Relaxed structures from a DFT study of Mn on Zn's site in Zn4SeS3 (P-43m)

They can include metastable forms and reference structures, such as a clean host or a free molecule. Learned potentials proposed many of the starting structures, and made any amorphous part.

A periodic cell (MnS18Se6Zn23, charge +3, net moment 2 μB), relaxed in HSE06:
48
Lattice="-5.4591 -5.4591 5.4591 -5.4591 5.4591 5.4591 -5.4591 0 -10.9182" pbc="T T T"
Zn -6.897 -1.424 -9.46
Zn -6.923 1.348 -6.816
S -8.177 -2.741 -5.484
Se -10.913 -0.013 -5.452
Se -5.459 -0.012 -5.472
S -8.198 2.736 -5.457
Se -10.886 -5.394 -5.414
Zn -9.517 1.393 -4.062
Mn -9.464 -3.998 -4.002
Zn -6.836 -1.397 -4.004
S -10.959 -2.749 -2.742
S -8.186 -0.007 -2.731
S -2.709 -0.004 -2.71
S -10.905 2.741 -2.741
S -5.455 2.714 -2.725
Zn -12.269 1.357 -1.459
Zn -6.818 -4.002 -1.381
Zn -14.922 -1.415 -1.432
Zn -9.455 -1.412 -1.386
Zn -4.048 -1.379 -1.386
Zn -6.852 1.409 -1.39
Zn -9.53 4.012 -1.365
S -8.197 -2.758 0.008
Se -10.914 -0.019 -0.018
Se -5.471 -0.006 0.001
S -8.168 2.736 0.003
Zn -9.515 -4.075 1.432
Zn -12.269 -1.459 1.371
Zn -6.868 -1.394 1.397
Zn -9.478 1.396 1.394
Zn -4.096 1.415 1.409
Zn -6.858 4.072 1.404
S -5.469 -2.746 2.71
S -13.62 -0.007 2.721
S -8.181 -0.007 2.731
S -2.754 -0.002 2.726
S -10.886 2.725 2.72
S -5.465 2.761 2.758
Zn -6.912 -3.991 4.026
Zn -9.524 -1.391 4.038
Zn -4.128 -1.39 4.011
Zn -6.864 1.404 4.047
Se -10.922 -0.002 5.444
S -8.224 -2.736 5.462
S -8.159 2.746 5.456
Zn -6.918 -1.374 6.802
Zn -9.519 1.427 6.83
S -8.2 0.015 8.169

A periodic cell (MnS18Se6Zn23, charge -1, net moment 4 μB), relaxed in HSE06 with forces of up to 0.11 eV/Å left:
48
Lattice="-5.4591 -5.4591 5.4591 -5.4591 5.4591 5.4591 -5.4591 0 -10.9182" pbc="T T T"
Zn -6.857 1.368 -6.88
S -8.134 -2.692 -5.541
Se -5.434 -0.009 -5.479
S -8.198 2.689 -5.501
Se -10.82 -5.394 -5.373
Zn -6.839 -1.428 -4.062
Zn -9.508 1.383 -4.073
Zn -12.268 4.072 -4.105
Mn -9.239 -3.943 -3.801
S -10.931 2.683 -2.754
S -10.986 -2.689 -2.71
S -8.172 -0.001 -2.742
S -2.67 -0.015 -2.721
S -5.404 2.67 -2.721
Zn -7.259 -3.76 -1.817
Zn -9.493 -1.436 -1.419
Zn -4.006 -1.401 -1.388
Zn -12.328 1.361 -1.431
Zn -6.844 1.385 -1.401
Zn -9.541 3.937 -1.355
Se -10.918 -0.019 -0.01
Se -5.44 -0.019 0.005
S -8.157 2.672 0.04
S -8.195 -2.703 0.07
Zn -6.79 4.108 1.331
Zn -9.473 -4.106 1.409
Zn -12.255 -1.521 1.352
Zn -6.835 -1.406 1.435
Zn -9.503 1.351 1.416
Zn -4.047 1.404 1.391
S -5.446 -2.759 2.728
S -13.61 -0.29 2.748
S -2.715 -0.016 2.691
S -5.453 2.734 2.709
S -10.829 2.757 2.71
S -8.175 -0.019 2.762
Zn -4.051 -1.407 4.022
Zn -6.806 -4.098 4.103
Zn -9.577 -1.358 4.109
Zn -6.846 1.408 4.053
Zn -4.096 4.079 4.084
Se -11.036 0.123 5.322
S -8.197 -2.734 5.433
Se -5.452 -0.024 5.442
S -8.172 2.707 5.473
Zn -6.89 -1.399 6.84
Zn -9.577 1.339 6.793
S -8.226 -0.013 8.167

A periodic cell (MnS18Se6Zn23, charge -3, net moment 2 μB), relaxed in HSE06 with forces of up to 0.16 eV/Å left:
48
Lattice="-5.4591 -5.4591 5.4591 -5.4591 5.4591 5.4591 -5.4591 0 -10.9182" pbc="T T T"
Zn -6.794 -1.356 -9.514
Zn -6.908 1.35 -6.856
Zn -9.48 -1.466 -6.809
S -8.126 -2.737 -5.484
Se -5.399 0.006 -5.482
S -8.223 2.701 -5.495
Se -10.925 -0.02 -5.442
Se -10.794 -5.337 -5.281
Zn -6.837 -1.414 -4.07
Zn -9.532 1.442 -4.044
Mn -9.311 -3.862 -3.718
S -11.211 -2.74 -2.771
S -8.122 0.127 -2.783
S -2.66 -0.029 -2.658
S -10.962 2.691 -2.704
S -5.4 2.689 -2.734
Zn -9.117 -1.936 -2.051
Zn -7.401 -3.652 -2.045
Zn -4.023 -1.427 -1.378
Zn -6.834 1.44 -1.392
Zn -9.48 3.977 -1.403
Zn -15.025 -1.331 -1.317
Zn -12.297 1.321 -1.317
Se -10.77 -0.143 -0.158
Se -5.454 -0.02 0.025
S -8.158 2.688 0.06
S -8.14 -2.719 0.177
Zn -12.202 -1.448 1.285
Zn -9.553 1.289 1.345
Zn -9.43 -4.082 1.427
Zn -4.061 1.404 1.416
Zn -6.799 4.114 1.353
Zn -6.861 -1.41 1.489
S -13.589 -0.304 2.673
S -2.778 -0.048 2.723
S -10.778 2.743 2.677
S -5.45 2.758 2.75
S -5.451 -2.745 2.792
S -8.176 0.017 2.792
Zn -9.604 -1.344 4.093
Zn -6.849 1.42 4.088
Zn -6.8 -4.101 4.166
S -8.254 -2.725 5.426
Se -11.031 0.115 5.354
S -8.166 2.731 5.513
Zn -9.608 1.362 6.826
Zn -6.979 -1.368 6.857
S -8.269 0.031 8.197

A periodic cell (MnS18Se6Zn23, charge -3, net moment 4 μB), relaxed in HSE06 with forces of up to 0.12 eV/Å left:
48
Lattice="-5.4591 -5.4591 5.4591 -5.4591 5.4591 5.4591 -5.4591 0 -10.9182" pbc="T T T"
Zn -6.796 -1.34 -9.528
Zn -6.895 1.288 -6.764
S -8.186 -2.76 -5.681
S -8.212 2.747 -5.489
Se -10.832 -5.368 -5.376
Se -10.897 -0.033 -5.43
Se -5.601 -0.166 -5.313
Zn -4.105 1.31 -4.094
Zn -9.529 1.491 -4.053
Mn -9.184 -3.723 -3.695
Zn -7.229 -1.81 -3.735
S -11.169 -2.776 -2.666
S -2.663 0.025 -2.722
S -8.152 0.256 -2.725
S -10.967 2.725 -2.722
Zn -7.207 -3.669 -1.932
Zn -9.127 -1.769 -1.899
Zn -3.925 -1.388 -1.374
Zn -12.268 1.299 -1.396
Zn -6.811 1.534 -1.401
Zn -9.585 4.014 -1.306
Se -10.8 -0.121 -0.112
Se -5.447 -0.005 -0.03
S -8.201 -2.779 0.099
S -8.146 2.734 0.066
Zn -12.267 -1.379 1.343
Zn -9.496 1.3 1.339
Zn -6.86 -1.433 1.373
Zn -4.065 1.412 1.382
Zn -6.789 4.134 1.354
S -5.462 -2.755 2.684
S -10.839 -2.71 2.699
S -8.122 -0.022 2.742
S -2.771 -0.008 2.692
S -10.615 2.714 2.746
S -5.452 2.741 2.726
S -13.651 -0.248 2.787
Zn -4.075 -1.422 3.996
Zn -6.794 -4.083 4.097
Zn -9.545 -1.338 4.071
Zn -6.824 1.388 4.074
Se -10.998 0.102 5.329
S -8.211 -2.73 5.413
S -8.121 2.716 5.507
Zn -9.557 1.344 6.787
Zn -6.91 -1.433 6.868
S -8.231 -0.01 8.154
Zn -9.56 -1.345 9.553

A periodic cell (MnS18Se6Zn23, charge -2, net moment 3 μB), relaxed in HSE06 with forces of up to 0.12 eV/Å left:
48
Lattice="-5.4591 -5.4591 5.4591 -5.4591 5.4591 5.4591 -5.4591 0 -10.9182" pbc="T T T"
Zn -9.474 -1.451 -6.854
Zn -6.871 1.368 -6.866
Zn -9.549 4.096 -6.809
S -8.119 -2.726 -5.502
Se -5.401 0.008 -5.493
S -8.207 2.687 -5.482
Se -10.813 -5.378 -5.352
Zn -6.815 -1.42 -4.103
Zn -9.514 1.387 -4.055
Zn -12.254 4.083 -4.084
Mn -9.302 -3.892 -3.769
S -8.145 0.013 -2.758
S -11.088 -2.697 -2.738
S -2.672 -0.035 -2.71
S -10.934 2.681 -2.731
S -5.414 2.677 -2.721
Zn -7.469 -3.572 -2.034
Zn -9.397 -1.631 -1.57
Zn -4.014 -1.427 -1.387
Zn -12.296 1.341 -1.371
Zn -6.847 1.395 -1.397
Zn -9.492 3.976 -1.396
Se -10.828 -0.088 -0.069
Se -5.439 -0.027 0.009
S -8.155 2.686 0.042
S -8.145 -2.728 0.126
Zn -12.244 -1.467 1.344
Zn -6.77 4.1 1.34
Zn -9.462 -4.099 1.421
Zn -9.519 1.333 1.391
Zn -4.044 1.399 1.397
Zn -6.836 -1.4 1.465
S -13.603 -0.243 2.711
S -2.734 -0.027 2.709
S -10.824 2.748 2.695
S -5.438 2.728 2.738
S -5.442 -2.755 2.753
S -8.182 -0.013 2.782
Zn -6.803 -4.114 4.112
Zn -9.594 -1.362 4.121
Zn -6.847 1.407 4.071
Se -11.038 0.112 5.334
S -8.206 -2.743 5.425
Se -5.449 -0.027 5.446
S -8.169 2.709 5.501
Zn -6.931 -1.379 6.839
Zn -9.592 1.327 6.807
S -8.23 0.01 8.188

A periodic cell (MnS18Se6Zn23, charge -2, net moment 5 μB), relaxed in HSE06:
48
Lattice="-5.4591 -5.4591 5.4591 -5.4591 5.4591 5.4591 -5.4591 0 -10.9182" pbc="T T T"
Zn -9.495 -1.421 -6.857
Zn -6.887 1.343 -6.828
S -8.087 -2.725 -5.578
S -8.203 2.735 -5.506
Se -10.855 -5.418 -5.392
Se -10.905 -0.008 -5.446
Se -5.457 -0.038 -5.436
Zn -9.516 1.473 -4.069
Zn -12.285 4.079 -4.065
Zn -6.915 -1.488 -3.958
Zn -4.041 1.335 -3.997
Mn -9.324 -3.887 -3.823
S -11.167 -2.724 -2.76
S -8.145 0.144 -2.778
S -2.692 -0.049 -2.674
S -10.929 2.73 -2.724
Zn -7.383 -3.554 -1.916
Zn -9.157 -1.816 -1.828
Zn -4.025 -1.442 -1.366
Zn -12.223 1.297 -1.391
Zn -6.843 1.453 -1.383
Zn -9.492 4.016 -1.365
Se -10.754 -0.168 -0.154
Se -5.472 -0.034 0.008
S -8.158 2.711 0.058
S -8.154 -2.76 0.244
Zn -12.201 -1.448 1.307
Zn -9.521 1.287 1.335
Zn -4.069 1.39 1.385
Zn -6.793 4.116 1.362
Zn -6.847 -1.407 1.503
S -10.87 -2.749 2.75
S -13.568 -0.232 2.714
S -2.75 -0.021 2.712
S -10.779 2.703 2.695
S -5.449 2.729 2.726
S -5.435 -2.758 2.781
S -8.175 0.011 2.786
Zn -6.836 -4.096 4.105
Zn -9.596 -1.33 4.107
Zn -6.844 1.415 4.075
S -8.239 -2.738 5.417
Se -11.036 0.114 5.359
S -8.169 2.706 5.508
Zn -6.968 -1.371 6.815
Zn -9.597 1.346 6.817
S -8.226 0.027 8.18
Zn -9.541 -1.366 9.522

A periodic cell (MnS18Se6Zn23, charge +2, net moment 3 μB), relaxed in DD-RSH-CAM:
48
Lattice="-5.4591 -5.4591 5.4591 -5.4591 5.4591 5.4591 -5.4591 0 -10.9182" pbc="T T T"
Zn -6.887 -1.41 -9.456
Zn -6.929 1.375 -6.807
S -8.124 -2.716 -5.532
Se -5.441 -0.005 -5.484
Se -10.92 -0.033 -5.449
S -8.203 2.733 -5.432
Zn -9.517 1.373 -4.064
Mn -9.476 -3.956 -4.009
Zn -6.823 -1.396 -4.029
S -10.891 2.73 -2.752
S -11.003 -2.726 -2.69
S -8.187 -0.03 -2.738
S -2.705 -0.017 -2.712
S -5.454 2.704 -2.739
Zn -12.261 1.373 -1.463
Zn -6.822 -4.006 -1.391
Zn -14.921 -1.404 -1.41
Zn -9.504 -1.398 -1.385
Zn -4.049 -1.391 -1.378
Zn -6.861 1.391 -1.408
Zn -9.516 4.026 -1.393
S -8.205 -2.752 -0.011
Se -10.92 -0.001 -0.004
Se -5.472 -0.004 0.001
Se -0.017 0.006 -0.011
S -8.177 2.724 -0.005
Zn -9.501 -4.076 1.426
Zn -12.277 -1.433 1.385
Zn -6.874 -1.398 1.389
Zn -9.486 1.388 1.399
Zn -4.092 1.407 1.399
Zn -6.857 4.05 1.401
S -5.47 -2.729 2.718
S -13.599 -0.029 2.749
S -8.179 -0.008 2.736
S -2.749 0.013 2.728
S -10.885 2.734 2.722
S -5.454 2.753 2.762
Zn -6.907 -3.988 4.034
Zn -9.523 -1.406 4.034
Zn -4.098 -1.391 4.024
Zn -6.854 1.394 4.066
Se -10.919 -0.01 5.446
S -8.217 -2.724 5.463
S -8.157 2.747 5.469
Zn -6.917 -1.382 6.833
Zn -9.528 1.431 6.837
S -8.212 0.027 8.173

A periodic cell (MnS18Se6Zn23, charge +1, net moment 4 μB), relaxed in DD-RSH-CAM with forces of up to 0.11 eV/Å left:
48
Lattice="-5.4591 -5.4591 5.4591 -5.4591 5.4591 5.4591 -5.4591 0 -10.9182" pbc="T T T"
Zn -6.881 -1.403 -9.451
Zn -6.911 1.378 -6.805
S -8.158 -2.718 -5.557
Se -10.917 -0.006 -5.455
Se -5.458 -0.011 -5.465
S -8.2 2.738 -5.43
Zn -9.516 1.379 -4.058
Mn -9.458 -3.999 -4.009
Zn -6.84 -1.41 -4.048
S -11.009 -2.727 -2.708
S -8.19 -0.03 -2.74
S -2.72 -0.006 -2.721
S -10.884 2.743 -2.741
S -5.447 2.713 -2.727
Zn -12.257 1.381 -1.451
Zn -6.832 -4.058 -1.376
Zn -14.909 -1.402 -1.42
Zn -9.5 -1.412 -1.39
Zn -4.065 -1.395 -1.395
Zn -6.859 1.389 -1.408
Zn -9.503 4.034 -1.364
S -8.195 -2.748 0
Se -10.91 -0.015 -0.005
Se -5.466 0.001 0.001
Se -0.03 0.009 -0.032
S -8.165 2.714 0.011
Zn -9.522 -4.073 1.404
Zn -12.281 -1.424 1.403
Zn -6.874 -1.392 1.388
Zn -9.508 1.394 1.396
Zn -4.092 1.415 1.401
Zn -6.853 4.062 1.398
S -5.462 -2.725 2.704
S -8.187 0.006 2.729
S -2.746 0.023 2.73
S -10.911 2.719 2.733
S -13.608 -0.058 2.764
S -5.46 2.758 2.767
Zn -6.905 -3.995 4.014
Zn -9.524 -1.393 4.045
Zn -4.096 -1.377 4.021
Zn -6.858 1.393 4.068
S -8.212 -2.729 5.46
Se -10.905 -0.008 5.465
S -8.156 2.762 5.461
Zn -6.9 -1.378 6.824
Zn -9.514 1.419 6.836
S -8.183 0.025 8.174

A periodic cell (MnS18Se6Zn23, net moment 5 μB), relaxed in DD-RSH-CAM:
48
Lattice="-5.4591 -5.4591 5.4591 -5.4591 5.4591 5.4591 -5.4591 0 -10.9182" pbc="T T T"
Zn -6.878 1.402 -6.847
S -8.138 -2.673 -5.516
Se -5.446 0.01 -5.474
S -8.2 2.731 -5.45
Zn -6.836 -1.377 -4.064
Zn -9.519 1.39 -4.061
Mn -9.496 -4.04 -4.044
S -10.969 -2.677 -2.686
S -5.462 -2.726 -2.725
S -8.187 -0.002 -2.729
S -2.732 -0.003 -2.739
S -10.907 2.734 -2.743
S -5.443 2.712 -2.728
Zn -6.838 -4.066 -1.382
Zn -9.522 -1.379 -1.38
Zn -4.057 -1.398 -1.4
Zn -12.299 1.402 -1.419
Zn -6.855 1.393 -1.399
Zn -9.513 4.036 -1.382
S -8.182 -2.727 -0.006
Se -10.922 0.013 0.014
Se -5.456 -0.006 -0.005
S -8.182 2.71 0.014
Zn -9.507 -4.061 1.39
Zn -12.296 -1.423 1.399
Zn -6.859 -1.393 1.395
Zn -9.519 1.398 1.415
Zn -4.059 1.4 1.383
Zn -6.855 4.056 1.402
S -5.47 -2.724 2.728
S -8.188 -0.004 2.733
S -2.727 0.012 2.715
S -5.457 2.715 2.721
S -13.597 -0.055 2.775
Zn -4.065 -1.378 4.035
Zn -4.063 4.049 4.049
Zn -6.867 -4.063 4.051
Zn -9.522 -1.398 4.06
Zn -6.858 1.397 4.061
Se -5.487 5.426 5.428
S -8.186 -2.726 5.451
Se -10.909 -0.007 5.474
Se -5.46 -0.004 5.456
S -8.198 2.718 5.457
Zn -6.88 -1.378 6.855
Zn -9.527 1.404 6.867
Zn -6.868 4.05 6.852
S -8.198 0.011 8.193

A periodic cell (MnS18Se6Zn23, charge -1, net moment 4 μB), relaxed in DD-RSH-CAM with forces of up to 0.10 eV/Å left:
48
Lattice="-5.4591 -5.4591 5.4591 -5.4591 5.4591 5.4591 -5.4591 0 -10.9182" pbc="T T T"
Zn -6.86 1.35 -6.866
S -8.119 -2.695 -5.571
Se -5.436 -0.023 -5.456
S -8.198 2.685 -5.502
Se -10.852 -5.407 -5.4
Zn -9.502 1.387 -4.067
Zn -12.269 4.068 -4.074
Zn -6.857 -1.453 -4.033
Mn -9.291 -3.956 -3.852
S -11.02 -2.688 -2.703
S -8.169 0.012 -2.736
S -2.66 -0.024 -2.706
S -10.929 2.674 -2.745
S -5.407 2.671 -2.726
Zn -7.203 -3.765 -1.762
Zn -9.469 -1.463 -1.437
Zn -3.997 -1.406 -1.38
Zn -12.323 1.337 -1.443
Zn -6.844 1.393 -1.402
Zn -9.54 3.939 -1.351
Se -10.902 -0.03 -0.019
Se -5.444 -0.025 0.003
S -8.158 2.673 0.041
S -8.204 -2.705 0.099
Zn -6.799 4.106 1.327
Zn -9.472 -4.12 1.425
Zn -12.254 -1.518 1.35
Zn -6.836 -1.405 1.44
Zn -9.495 1.341 1.411
Zn -4.058 1.412 1.385
S -5.439 -2.749 2.731
S -2.727 -0.003 2.686
S -10.799 2.758 2.703
S -5.449 2.752 2.711
S -13.595 -0.281 2.762
S -8.168 -0.019 2.764
Zn -4.047 -1.399 4.017
Zn -6.842 1.415 4.046
Zn -6.823 -4.066 4.094
Zn -9.583 -1.356 4.089
Zn -4.076 4.078 4.078
Se -11.043 0.12 5.312
S -8.212 -2.716 5.434
Se -5.448 -0.013 5.438
S -8.149 2.718 5.482
Zn -6.896 -1.387 6.831
Zn -9.584 1.359 6.777
S -8.244 -0.004 8.142

A periodic cell (MnS18Se6Zn23, charge +3, net moment 2 μB), relaxed in DD-RSH-CAM:
48
Lattice="-5.4591 -5.4591 5.4591 -5.4591 5.4591 5.4591 -5.4591 0 -10.9182" pbc="T T T"
Zn -6.876 -1.406 -9.466
Zn -6.934 1.376 -6.845
S -8.137 -2.674 -5.527
Se -5.451 -0.001 -5.499
S -8.201 2.728 -5.447
Zn -9.535 1.384 -4.076
Mn -9.443 -3.996 -4.001
Zn -6.85 -1.395 -4.003
S -10.979 -2.708 -2.699
S -8.187 0 -2.73
S -2.707 -0.017 -2.709
S -10.892 2.735 -2.745
S -5.452 2.698 -2.729
Zn -12.286 1.398 -1.455
Zn -6.833 -4.018 -1.389
Zn -14.922 -1.404 -1.413
Zn -9.469 -1.403 -1.388
Zn -4.039 -1.389 -1.382
Zn -6.85 1.4 -1.39
Zn -9.503 4.005 -1.385
S -8.212 -2.772 0
Se -10.938 -0.009 -0.01
Se -5.474 -0.028 -0.002
S -8.172 2.716 0.006
Zn -12.289 -1.459 1.396
Zn -6.875 -1.408 1.397
Zn -9.46 1.39 1.402
Zn -4.098 1.419 1.39
Zn -6.869 4.056 1.405
Zn -9.51 -4.089 1.455
S -5.475 -2.731 2.714
S -8.187 -0.024 2.729
S -2.759 0.014 2.702
S -10.892 2.715 2.713
S -13.584 -0.045 2.771
S -5.461 2.761 2.758
Zn -6.899 -3.996 4.042
Zn -9.519 -1.412 4.036
Zn -4.106 -1.376 4.006
Zn -6.864 1.399 4.05
Se -5.467 -5.432 5.456
S -8.219 -2.727 5.467
Se -10.897 -0.022 5.467
Se -5.47 -0.02 5.454
S -8.151 2.75 5.456
Zn -6.91 -1.375 6.829
Zn -9.518 1.465 6.842
S -8.215 0.03 8.167

A periodic cell (MnS18Se6Zn23, charge -3, net moment 2 μB), relaxed in DD-RSH-CAM with forces of up to 0.13 eV/Å left:
48
Lattice="-5.4591 -5.4591 5.4591 -5.4591 5.4591 5.4591 -5.4591 0 -10.9182" pbc="T T T"
Zn -6.77 -1.32 -9.503
Zn -6.909 1.258 -6.736
S -8.195 -2.758 -5.692
S -8.221 2.742 -5.483
Se -10.894 -0.032 -5.438
Se -10.791 -5.322 -5.326
Se -5.6 -0.178 -5.287
Zn -4.095 1.297 -4.086
Zn -9.521 1.463 -4.042
Mn -9.217 -3.728 -3.721
Zn -7.249 -1.841 -3.724
S -11.204 -2.818 -2.678
S -2.638 0.027 -2.705
S -8.127 0.228 -2.719
S -10.956 2.711 -2.719
Zn -7.242 -3.715 -1.93
Zn -9.213 -1.752 -1.868
Zn -3.909 -1.399 -1.378
Zn -12.278 1.299 -1.399
Zn -6.796 1.529 -1.406
Zn -15.008 -1.324 -1.349
Zn -9.596 4.006 -1.284
Se -10.79 -0.129 -0.128
Se -5.432 -0.004 -0.038
S -8.215 -2.787 0.091
S -8.136 2.732 0.065
Zn -12.266 -1.384 1.339
Zn -6.861 -1.436 1.349
Zn -9.5 1.309 1.34
Zn -6.778 4.14 1.346
Zn -4.061 1.425 1.372
S -10.83 -2.701 2.694
S -5.467 -2.75 2.674
S -8.103 -0.014 2.727
S -2.78 -0.003 2.686
S -5.434 2.766 2.732
S -13.684 -0.258 2.773
S -10.625 2.718 2.755
Zn -4.084 -1.42 3.983
Zn -6.775 -4.07 4.109
Zn -9.537 -1.318 4.054
Zn -6.816 1.4 4.068
Se -11.003 0.114 5.314
S -8.215 -2.718 5.4
S -8.085 2.736 5.518
Zn -9.553 1.365 6.768
Zn -6.91 -1.431 6.86
S -8.241 -0.005 8.134

A periodic cell (MnS18Se6Zn23, charge -3, net moment 4 μB), relaxed in DD-RSH-CAM:
48
Lattice="-5.4591 -5.4591 5.4591 -5.4591 5.4591 5.4591 -5.4591 0 -10.9182" pbc="T T T"
Zn -6.781 -1.341 -9.503
Zn -6.93 1.242 -6.729
S -8.179 -2.736 -5.701
S -8.225 2.747 -5.481
Se -10.825 -5.356 -5.368
Se -10.892 -0.032 -5.427
Se -5.603 -0.175 -5.288
Zn -4.097 1.304 -4.1
Zn -9.508 1.468 -4.036
Mn -9.249 -3.772 -3.753
Zn -7.23 -1.84 -3.697
S -11.243 -2.826 -2.673
S -2.642 0.051 -2.719
S -8.097 0.252 -2.727
S -10.959 2.701 -2.717
Zn -7.179 -3.715 -1.91
Zn -9.214 -1.721 -1.853
Zn -3.883 -1.375 -1.367
Zn -15.004 -1.341 -1.37
Zn -12.275 1.288 -1.401
Zn -6.781 1.55 -1.404
Zn -9.612 3.978 -1.267
Se -10.793 -0.124 -0.118
Se -5.43 -0.004 -0.041
S -8.205 -2.787 0.087
S -8.133 2.724 0.072
Zn -12.27 -1.387 1.346
Zn -6.863 -1.434 1.344
Zn -9.493 1.306 1.35
Zn -4.058 1.422 1.369
Zn -6.789 4.143 1.353
S -10.819 -2.69 2.686
S -5.468 -2.745 2.676
S -8.1 -0.02 2.731
S -2.78 -0.013 2.68
S -5.437 2.757 2.72
S -13.695 -0.288 2.798
S -10.584 2.747 2.755
Zn -4.094 -1.413 3.979
Zn -6.788 -4.055 4.098
Zn -9.539 -1.311 4.055
Zn -6.811 1.398 4.066
Se -11.01 0.117 5.312
S -8.217 -2.712 5.4
S -8.091 2.722 5.522
Zn -9.566 1.368 6.77
Zn -6.922 -1.423 6.86
S -8.249 0.004 8.139

A periodic cell (MnS18Se6Zn23, charge -2, net moment 3 μB), relaxed in DD-RSH-CAM:
48
Lattice="-5.4591 -5.4591 5.4591 -5.4591 5.4591 5.4591 -5.4591 0 -10.9182" pbc="T T T"
Zn -6.836 1.363 -6.862
Zn -9.547 4.093 -6.812
S -8.142 -2.709 -5.593
S -8.207 2.682 -5.491
Se -10.824 -5.369 -5.363
Se -5.459 -0.054 -5.446
Zn -4.021 1.328 -4.055
Zn -6.869 -1.555 -4.002
Zn -9.498 1.367 -4.045
Zn -12.231 4.091 -4.047
Mn -9.261 -3.814 -3.746
S -11.146 -2.66 -2.788
S -8.172 -0.028 -2.739
S -2.649 -0.001 -2.703
S -10.925 2.664 -2.725
S -5.439 2.659 -2.75
Zn -7.202 -3.779 -1.754
Zn -9.43 -1.668 -1.502
Zn -3.946 -1.407 -1.37
Zn -12.316 1.309 -1.409
Zn -6.858 1.362 -1.42
Zn -9.515 3.965 -1.367
Se -10.842 -0.083 -0.077
Se -5.431 -0.025 -0.005
S -8.138 2.679 0.028
S -8.129 -2.73 0.162
Zn -12.258 -1.475 1.33
Zn -6.803 4.113 1.334
Zn -9.5 1.335 1.375
Zn -4.059 1.414 1.387
Zn -6.814 -1.381 1.473
S -5.432 -2.738 2.746
S -13.611 -0.241 2.726
S -2.726 0.007 2.695
S -10.742 2.737 2.738
S -5.45 2.761 2.717
S -8.175 -0.001 2.77
Zn -9.627 -1.355 4.04
Zn -4.045 -1.384 4.026
Zn -6.803 -4.067 4.112
Zn -6.857 1.44 4.052
Se -11.042 0.13 5.314
S -8.268 -2.724 5.373
Se -5.465 0.007 5.427
S -8.131 2.73 5.522
Zn -6.99 -1.355 6.761
Zn -9.595 1.381 6.788
S -8.268 0.014 8.154

A periodic cell (MnS18Se6Zn23, charge -2, net moment 5 μB), relaxed in DD-RSH-CAM with forces of up to 0.10 eV/Å left:
48
Lattice="-5.4591 -5.4591 5.4591 -5.4591 5.4591 5.4591 -5.4591 0 -10.9182" pbc="T T T"
Zn -6.827 -1.369 -9.512
Zn -6.862 1.322 -6.793
S -8.102 -2.739 -5.641
S -8.193 2.747 -5.511
Se -10.865 -5.417 -5.411
Se -5.538 -0.114 -5.354
Se -10.895 -0.004 -5.449
Zn -9.519 1.497 -4.077
Zn -4.083 1.304 -4.023
Mn -9.331 -3.91 -3.882
Zn -7.073 -1.632 -3.808
S -8.166 0.205 -2.75
S -11.131 -2.73 -2.725
S -2.687 -0.028 -2.684
S -10.93 2.742 -2.724
Zn -7.308 -3.608 -1.873
Zn -9.133 -1.779 -1.811
Zn -3.998 -1.433 -1.368
Zn -12.215 1.287 -1.417
Zn -6.834 1.487 -1.381
Zn -9.53 4.027 -1.324
Se -10.754 -0.162 -0.151
Se -5.467 -0.027 -0.011
S -8.158 2.725 0.065
S -8.186 -2.779 0.205
Zn -12.209 -1.434 1.32
Zn -9.499 1.28 1.332
Zn -4.072 1.402 1.375
Zn -6.798 4.128 1.36
Zn -6.849 -1.417 1.458
S -10.859 -2.735 2.739
S -13.582 -0.228 2.748
S -2.746 0.01 2.703
S -10.721 2.681 2.714
S -5.447 2.743 2.72
S -5.439 -2.748 2.753
S -8.152 -0.005 2.774
Zn -4.039 -1.402 4.031
Zn -6.837 -4.071 4.09
Zn -9.585 -1.32 4.099
Zn -6.836 1.416 4.068
Se -11.045 0.126 5.342
S -8.23 -2.723 5.418
S -8.148 2.712 5.511
Zn -6.934 -1.384 6.825
Zn -9.591 1.355 6.799
S -8.224 0.022 8.155
Zn -9.527 -1.363 9.512
